formula; symmetry; functional; volume [Å³ per atom]
MgMoSe4; C2/c; rVV10; 25.1
ZrWSe2Te2; P3m1; LDA; 23.2